Simulation summary

| Compound | Symmetry | Method | Mean ε2 of the transitions between bands from 800 to 2500 nm | Mean absorption of a small sphere in water from 700 to 1350 nm [μm² per μm³] | Mean absorption of a small sphere in water from 400 to 700 nm [μm² per μm³] |
|---|---|---|---|---|---|
| InSb9Sn | R3m | r²SCAN+rVV10 | 97.1 | 1.7 | 6.6 |
| Al3Cu9Ge | P63/m | DFT-r2SCAN | 33.4 | 3.8 | 17.7 |
| SnBi8Se | R-3m | r²SCAN+rVV10 | 177.0 | 0.4 | 2.5 |
| Hf3MgS6 | I41/amd | r²SCAN+rVV10 | 4.3 | 19.4 | 4.1 |